Calculated properties

RPBE run on Ge at the Σ13 (31-40)[0001] symmetric tilt grain boundary in hcp Ru, one solute atom per 0.83 nm² (remark: the same calculation in r2SCAN missed its lab check) finished: segregation energy from a substitutional site in bulk Ru (negative if bound) (most stable site) = -1.19 eV
RPBE run on Sn at the coincidence interface of Ru(0001) with O-terminated α-quartz SiO2(0001), one solute atom per 0.82 nm², matched at 13:4 surface cells, rotated by 13.9°, SiO2 strained by -0.9% and -0.9% (remark: not checked against measurements; an idealized interface, with no sites tried inside the SiO2) finished: segregation energy from a substitutional site in bulk Ru (negative if bound) (most stable site) = -1.30 eV
RPBE run on Pt at the coincidence interface between Ru(0001) and bcc Ta(110), one solute atom per 0.76 nm², matched at 6:5 surface cells, rotated by 19.5°, Ta strained by 0.2% and -1.8% (remark: not checked against measurements; an idealized interface, with no sites tried inside the Ta) finished: segregation energy from a substitutional site in bulk Ru (negative if bound) (most stable site) = -0.46 eV